First-principles data

amorphous SiO2 with a methylated surface, used as a model of SiOCH, having 2.8 Si-CH3 and 1.4 OH per square nanometer, reaction Ru(tmm)(CO)3 → Ru(tmm)(CO)2* + CO (Ru(tmm)(CO)3 = tricarbonyl(trimethylenemethane)ruthenium) at a full inhibitor layer of tris(dimethylamino)(methyl)silane (bound by SiMe(NMe2)3 + H* → SiC5H15N2* + C2H7N; 0.7 per nm²), 1.45 nm² cell | optB88-vdW//r2SCAN+rVV10 (remark: not checked against measurements; one patch of a glass that a learned potential made; the slab may have a lower form) | ETS − E(separated reactants): 1.12 eV | barrier height measured from the adsorbed state: 1.89 eV | ΔETS, inhibited minus uninhibited surface, each at its best site: 0.17 eV | reaction energy before product desorption, relative to the separated reactants: 0.87 eV | reaction energy to the fully separated products, referenced to the separated reactants: 1.21 eV
bare Ru(0001), reaction [C4H9S]* + Ru(cymene)(chd) → [C4H9S]Ru(cymene)* + chd (Ru(cymene)(chd) = (1,3-cyclohexadiene)(p-cymene)ruthenium) at a full inhibitor layer of butanethiol (bound by BuSH → C4H9S* + ½ H2; 5.7 per nm²), 1.57 nm² cell | rev-vdW-DF2//r2SCAN+rVV10 (remark: not checked against measurements; from a constrained structure, not a true saddle) | ETS − E(separated reactants): 7.82 eV | barrier height measured from the adsorbed state: 8.40 eV
NH2/NH-terminated amorphous Si3N4 (4.3 NH2/nm², 4.3 NH/nm²), reaction N-H* + Ru(tmm)(CO)3 → N-Ru(CO)3(tmm·H)* (Ru(tmm)(CO)3 = tricarbonyl(trimethylenemethane)ruthenium) at a full inhibitor layer of 2,2,6,6-tetramethyl-3,5-heptanedione (enol) (bound by Hthd + NH2* → C11H19O2* + NH3; 1.7 per nm²), less one molecule per cell,, 1.16 nm² cell | optB88-vdW//r2SCAN+rVV10 (remark: not checked against measurements; from a constrained structure, not a true saddle; its edge-sharing tetrahedra may be unusually reactive; one patch of a glass that a learned potential made; the reference layer relaxed to a lower form; the slab has a lower form; the true top may be higher) | ETS − E(separated reactants): 0.13 eV | barrier height measured from the adsorbed state: 1.09 eV | ΔETS, inhibited minus uninhibited surface, each at its best site: 0.00 eV
amorphous Al2O3 with 7.2×10¹⁴ OH/cm², reaction GaCl3 → GaCl2* + Cl*, 1.11 nm² cell | optB88-vdW//r2SCAN+rVV10 (remark: r2SCAN+rVV10 missed its lab check on barriers; a higher saddle may lie on the way; one patch of a glass that a learned potential made; other bonds change too; the slab has a lower form) | ETS − E(separated reactants): -1.65 eV
a-HfO2, reaction Hf-O + H2 → Hf-H + H-O of one molecule with one Hf-O bond, at one 2.17 Å bond picked as typical, with the attacked Hf bonded to 7 O, and the leaving O to 4 Hf at angles of 101°, 106° and 130° to the bond | rev-vdW-DF2 on r2SCAN+rVV10 geometries (remark: barely checked against measurements; a learned potential made the glass; probably about 0.2 eV too low, to judge by coupled cluster on molecules; the search is unsure in glasses with a metal; the attacked bond doesn't fully break) | energy of the transition state with respect to the separated reactants (free molecule and glass): 2.26 eV | reaction barrier measured from the molecule's most stable state beside the bond: 1.82 eV